Computed values

| crystal | symmetry | system | functional | result |
|---|---|---|---|---|
| ZrSiC<sub>2</sub> | P3m1, #156 | -1% (0001) biaxial strain | LDA | E<sub>strain</sub> 2.716 meV/atom; average in-plane stress (tensile positive) -3.452 GPa |
| HfZrTi<sub>2</sub>Nb<sub>2</sub>N<sub>6</sub> | P3m1, #156 | -2.4% (0001) biaxial strain | PBEsol | cell length a 3.015 Å; length of lattice vector c 31.04 Å; density ρ 8.632 g/cm3; average nearest-neighbor distance 2.148 Å; minimum first-shell coordination distance d<sub>min</sub> of Ti 2.089 Å; distance from titanium to the furthest atom in its first coordination sphere 2.138 Å |
| CdMgSSe | P3m1, #156 | +1.5% (0001) biaxial strain | WC | calculated minimum vertical band gap 1.387 eV |
| ordered SnS<sub>0.5</sub>Se<sub>1.5</sub> | P-3m1, #164 | -0.5% (0001) biaxial strain | r2SCAN+D3(BJ) | average volume per atom 25.3 Å^3/atom |